First-principles data

When the conversion of adsorbed N$_{2}$H$_{4}$ and adsorbed fluorine into adsorbed NH$_{2}$NH and adsorbed HF on Ru(0001) is calculated with r2SCAN+rVV10//rev-vdW-DF2 (remark: not checked against measurements), the reaction energy (each species adsorbed separately) is 0.14 eV.

When the etch step *MoBr2 + *Br → MoBr3(g) (the Mo is an adatom, and takes Br from the terrace) on Mo(110) with 0.9 Br/nm² on the terrace (periodic surface cell, 1.12 nm² in area) is calculated with RPBE//r2SCAN+rVV10 (remark: not checked against measurements; other bonds change too; the open-shell product is less sure), the reaction energy (to the separated products) is 4.46 eV and the desorption energy of the gaseous product is 3.88 eV.

When the etch step (*O)3Si(CH3) + H2O(g) → (*O)2Si(CH3)(OH) + *OH (H2O breaking the Si-O back bond) on a-SiO$_{2}$ with a surface Si-CH$_{3}$ concentration of 4.1 × 10¹⁴ cm⁻² (at the Si atom initially coordinated to three O at 1.62, 1.64 and 1.67 Å and one C at 1.85 Å, breaking the 1.62 Å bond, 1.45 nm² supercell) is calculated with HSE06-D3(BJ)//r2SCAN+rVV10 with a CCSD(T) cluster correction (remark: not checked against measurements; may include the release of crowding strain; one patch of a glass that a learned potential made; one site of one small amorphous model), the reaction energy (from the separated reactants to the product) is 0.37 eV.

We ran r2SCAN+rVV10 on the reaction Ru(tmm)(CO)3 → Ru(tmm)(CO)2* + CO* (Ru(tmm)(CO)3 = tricarbonyl(trimethylenemethane)ruthenium) at a full inhibitor layer of 1-hexyne (bound by BuCCH → C6H9* + ½ H2; 5.6 per nm²) on clean TiN(100) (1.78 nm² of surface per supercell) (remark: not checked against measurements; the inhibitors move aside, over an unknown barrier) and found that its reaction energy (from the separated reactants to the adsorbed products) is 1.17 eV.

When the decomposition of surface-bound BH$_{3}$ to surface-bound BH$_{2}$ and H on Rh(111) with 7.0 coadsorbed Cl atoms per nm² (slab area 1.01 × 10⁻¹⁴ cm² per cell) is calculated with RPBE//rev-vdW-DF2 (remark: not checked against measurements), the reaction energy (each species adsorbed separately) is -0.28 eV.